Task: estimate the r²SCAN+rVV10 result for LaCs5Te8 in I-4.
Answer: density ρ 4.63 g/cm3, energy relative to the most stable decomposition products 55 meV per atom and cohesive energy 3.12 eV per atom

Q: What does r²SCAN+rVV10 give for Tl2BrCl in R-3m?
A: The calculated E_g is 2.37 eV.